Compound & Symmetry & Case & Functional & Result \\
\hline
Sc3N2 & P-3m1 & - & DFT (PBEsol) & lowest principal resistivity ρ$_{min}$ at 300 K (phonon scattering only) 11.61 μΩ cm; electrical resistivity anisotropy ratio (max/min) 6.71; ρ$_{ph}$(77 K) from Ziman's resistivity formula 0.63 μΩ cm; temperature coefficient of resistivity (TCR) due to electron-phonon scattering at 300 K 0.489 % per K; electron mean free time in the Drude model at 300 K 26.1 fs; ħω_p (PBEsol) 3.40 eV \\
Fe$_3$ZnSn$_2$ & P6/mmm, hexagonal & - & DFT (PBEsol) & lowest principal resistivity ρ$_{min}$ at 300 K (phonon scattering only) 30.95 μΩ cm; unsigned mean current spin polarisation with phonon scattering alone 0.00 %; largest phonon-limited transport spin polarisation along any direction 0.00 % \\
Ti$_2$Rh$_5$Ga & Pbam, orthorhombic & - & r2SCAN meta-GGA & lowest principal resistivity ρ$_{min}$ at 300 K (phonon scattering only) 37.72 μΩ cm \\
Y$_4$N$_3$ & R-3m, rhombohedral & - & r2SCAN meta-GGA & lowest principal resistivity ρ$_{min}$ at 300 K (phonon scattering only) 21.65 μΩ cm \\
Zr$_2$N & P4$_2$/mnm, tetragonal & spin-orbit: if heavy & r2SCAN meta-GGA & lowest principal resistivity ρ$_{min}$ at 300 K (phonon scattering only) 15.55 μΩ cm; electrical resistivity anisotropy ratio (max/min) 2.81; phonon-limited resistivity at 77 K from the Ziman formula (r2SCAN, including any spin-orbit correction) 2.68 μΩ cm; (1/ρ)(dρ/dT) of the phonon-limited resistivity at 300 K in r2SCAN with any SOC correction 0.420 % per K; τ$_{Drude}$ (300 K, r2SCAN, SOC-corrected where applicable) 11.3 fs; Drude plasma frequency from r2SCAN, SOC-corrected where applicable 3.98 eV \\
Rb$_4$O & Pbam, orthorhombic & - & DFT (PBEsol) & lowest principal resistivity ρ$_{min}$ at 300 K (phonon scattering only) 7.73 μΩ cm; electrical resistivity anisotropy ratio (max/min) 4.22; ρ$_{ph}$(77 K) from Ziman's resistivity formula 3.20 μΩ cm; temperature coefficient of resistivity (TCR) due to electron-phonon scattering at 300 K 0.348 % per K; electron mean free time in the Drude model at 300 K 54.8 fs; ħω_p (PBEsol) 2.42 eV \\
Ti$_2$GeN & P6$_3$/mmc, hexagonal & spin-orbit: if heavy & r2SCAN meta-GGA & lowest principal resistivity ρ$_{min}$ at 300 K (phonon scattering only) 15.18 μΩ cm; electrical resistivity anisotropy ratio (max/min) 2.72; phonon-limited resistivity at 77 K from the Ziman formula (r2SCAN, including any spin-orbit correction) 1.99 μΩ cm; (1/ρ)(dρ/dT) of the phonon-limited resistivity at 300 K in r2SCAN with any SOC correction 0.417 % per K; τ$_{Drude}$ (300 K, r2SCAN, SOC-corrected where applicable) 9.4 fs; Drude plasma frequency from r2SCAN, SOC-corrected where applicable 5.20 eV \\
Zr$_4$CN$_3$ & P6$_3$/mmc, hexagonal & - & r2SCAN meta-GGA & lowest principal resistivity ρ$_{min}$ at 300 K (phonon scattering only) 14.68 μΩ cm; electrical resistivity anisotropy ratio (max/min) 3.04; electrical resistivity due to phonon scattering at 77 K, calculated with Ziman's formula and the r2SCAN functional 1.77 μΩ cm; temperature coefficient of the phonon-limited resistivity at 300 K in r2SCAN 0.456 % per K; τ$_{Drude}$ (300 K, r2SCAN) 9.0 fs; Drude plasma frequency calculated with r2SCAN 4.52 eV \\
LiTi$_3$N$_4$ & Pm-3m, cubic & - & DFT (PBEsol) & lowest principal resistivity ρ$_{min}$ at 300 K (phonon scattering only) 19.99 μΩ cm; electrical resistivity anisotropy ratio (max/min) 1.00; ρ$_{ph}$(77 K) from Ziman's resistivity formula 0.88 μΩ cm; temperature coefficient of resistivity (TCR) due to electron-phonon scattering at 300 K 0.509 % per K; electron mean free time in the Drude model at 300 K 10.7 fs; ħω_p (PBEsol) 4.78 eV \\
Sc3P2S & Immm & - & DFT (PBEsol) & lowest principal resistivity ρ$_{min}$ at 300 K (phonon scattering only) 12.81 μΩ cm; electrical resistivity anisotropy ratio (max/min) 1.06; ρ$_{ph}$(77 K) from Ziman's resistivity formula 1.03 μΩ cm; temperature coefficient of resistivity (TCR) due to electron-phonon scattering at 300 K 0.411 % per K; electron mean free time in the Drude model at 300 K 18.0 fs; ħω_p (PBEsol) 4.52 eV \\
LiZr2Ge2 & P4/mbm & spin-orbit: if heavy & r2SCAN meta-GGA & lowest principal resistivity ρ$_{min}$ at 300 K (phonon scattering only) 38.59 μΩ cm; electrical resistivity anisotropy ratio (max/min) 2.25; phonon-limited resistivity at 77 K from the Ziman formula (r2SCAN, including any spin-orbit correction) 9.91 μΩ cm; (1/ρ)(dρ/dT) of the phonon-limited resistivity at 300 K in r2SCAN with any SOC correction 0.361 % per K; τ$_{Drude}$ (300 K, r2SCAN, SOC-corrected where applicable) 11.7 fs; Drude plasma frequency from r2SCAN, SOC-corrected where applicable 2.61 eV \\
VOs3B8 & P63/mmc & - & DFT (PBEsol) & lowest principal resistivity ρ$_{min}$ at 300 K (phonon scattering only) 4.85 μΩ cm; electrical resistivity anisotropy ratio (max/min) 5.73; ρ$_{ph}$(77 K) from Ziman's resistivity formula 0.90 μΩ cm; temperature coefficient of resistivity (TCR) due to electron-phonon scattering at 300 K 0.452 % per K; electron mean free time in the Drude model at 300 K 24.4 fs; ħω_p (PBEsol) 4.31 eV \\
Fe$_2$NiPt & P4/mmm, tetragonal & - & DFT (PBEsol) & lowest principal resistivity ρ$_{min}$ at 300 K (phonon scattering only) 3.57 μΩ cm; average phonon-limited current spin polarization 74 %; unsigned mean current spin polarisation with phonon scattering alone 74 %; largest phonon-limited transport spin polarisation along any direction 75 % \\
ZrIn$_2$ & I4$_1$/amd, tetragonal & - & r2SCAN meta-GGA & lowest principal resistivity ρ$_{min}$ at 300 K (phonon scattering only) 21.88 μΩ cm; electrical resistivity anisotropy ratio (max/min) 1.32; electrical resistivity due to phonon scattering at 77 K, calculated with Ziman's formula and the r2SCAN functional 4.17 μΩ cm; temperature coefficient of the phonon-limited resistivity at 300 K in r2SCAN 0.354 % per K; τ$_{Drude}$ (300 K, r2SCAN) 16.6 fs; Drude plasma frequency calculated with r2SCAN 3.52 eV \\
Rh6Sn5Bi & P31m & - & r2SCAN meta-GGA & lowest principal resistivity ρ$_{min}$ at 300 K (phonon scattering only) 9.08 μΩ cm; electrical resistivity anisotropy ratio (max/min) 9.29; electrical resistivity due to phonon scattering at 77 K, calculated with Ziman's formula and the r2SCAN functional 4.33 μΩ cm; temperature coefficient of the phonon-limited resistivity at 300 K in r2SCAN 0.349 % per K; τ$_{Drude}$ (300 K, r2SCAN) 12.8 fs; Drude plasma frequency calculated with r2SCAN 4.14 eV \\
RbAgAu$_4$ & Cmmm, orthorhombic & - & r2SCAN meta-GGA & lowest principal resistivity ρ$_{min}$ at 300 K (phonon scattering only) 7.87 μΩ cm; electrical resistivity anisotropy ratio (max/min) 3.58; electrical resistivity due to phonon scattering at 77 K, calculated with Ziman's formula and the r2SCAN functional 3.05 μΩ cm; temperature coefficient of the phonon-limited resistivity at 300 K in r2SCAN 0.339 % per K; τ$_{Drude}$ (300 K, r2SCAN) 13.4 fs; Drude plasma frequency calculated with r2SCAN 5.26 eV \\
Y$_3$C$_{12}$As$_2$ & P-3m1, trigonal & spin-orbit: if heavy & r2SCAN meta-GGA & lowest principal resistivity ρ$_{min}$ at 300 K (phonon scattering only) 12.81 μΩ cm; electrical resistivity anisotropy ratio (max/min) 2.90; phonon-limited resistivity at 77 K from the Ziman formula (r2SCAN, including any spin-orbit correction) 2.18 μΩ cm; (1/ρ)(dρ/dT) of the phonon-limited resistivity at 300 K in r2SCAN with any SOC correction 0.443 % per K; τ$_{Drude}$ (300 K, r2SCAN, SOC-corrected where applicable) 18.7 fs; Drude plasma frequency from r2SCAN, SOC-corrected where applicable 3.99 eV \\
Li$_2$CaO & P4/nmm, tetragonal & - & r2SCAN meta-GGA & lowest principal resistivity ρ$_{min}$ at 300 K (phonon scattering only) 16.48 μΩ cm; electrical resistivity anisotropy ratio (max/min) 1173; electrical resistivity due to phonon scattering at 77 K, calculated with Ziman's formula and the r2SCAN functional 3.45 μΩ cm; temperature coefficient of the phonon-limited resistivity at 300 K in r2SCAN 0.377 % per K; τ$_{Drude}$ (300 K, r2SCAN) 13.0 fs; Drude plasma frequency calculated with r2SCAN 3.90 eV \\
Sc2GaSi & P21/m & - & r2SCAN meta-GGA & lowest principal resistivity ρ$_{min}$ at 300 K (phonon scattering only) 13.20 μΩ cm \\
Mg$_6$Rh$_3$Sn & P4/mmm, tetragonal & - & DFT (PBEsol) & lowest principal resistivity ρ$_{min}$ at 300 K (phonon scattering only) 10.18 μΩ cm; electrical resistivity anisotropy ratio (max/min) 1.34; ρ$_{ph}$(77 K) from Ziman's resistivity formula 2.19 μΩ cm; temperature coefficient of resistivity (TCR) due to electron-phonon scattering at 300 K 0.351 % per K; electron mean free time in the Drude model at 300 K 16.2 fs; ħω_p (PBEsol) 5.21 eV \\
Y3As2Se & Immm & - & DFT (PBEsol) & lowest principal resistivity ρ$_{min}$ at 300 K (phonon scattering only) 15.79 μΩ cm; electrical resistivity anisotropy ratio (max/min) 1.07; ρ$_{ph}$(77 K) from Ziman's resistivity formula 2.32 μΩ cm; temperature coefficient of resistivity (TCR) due to electron-phonon scattering at 300 K 0.366 % per K; electron mean free time in the Drude model at 300 K 16.0 fs; ħω_p (PBEsol) 4.31 eV \\
C11b MoSi$_2$ & - & - & r2SCAN meta-GGA & lowest principal resistivity ρ$_{min}$ at 300 K (phonon scattering only) 11.62 μΩ cm \\
Ni$_6$Pd & R-3, rhombohedral & - & DFT (PBEsol) & lowest principal resistivity ρ$_{min}$ at 300 K (phonon scattering only) 2.45 μΩ cm; average phonon-limited current spin polarization 78 %; unsigned mean current spin polarisation with phonon scattering alone 78 %; largest phonon-limited transport spin polarisation along any direction 79 % \\
ScZrN2 & P4/mmm & spin-orbit: if heavy & r2SCAN meta-GGA & lowest principal resistivity ρ$_{min}$ at 300 K (phonon scattering only) 10.12 μΩ cm; electrical resistivity anisotropy ratio (max/min) 1.09; phonon-limited resistivity at 77 K from the Ziman formula (r2SCAN, including any spin-orbit correction) 0.56 μΩ cm; (1/ρ)(dρ/dT) of the phonon-limited resistivity at 300 K in r2SCAN with any SOC correction 0.482 % per K; τ$_{Drude}$ (300 K, r2SCAN, SOC-corrected where applicable) 10.3 fs; Drude plasma frequency from r2SCAN, SOC-corrected where applicable 6.65 eV \\